{"compound": "Si: the Si(001) surface with 1 N, 1 O and 1 Si added, structure aa0050", "method": "PBEsol", "energy relative to the initial configuration [eV]": -1.25}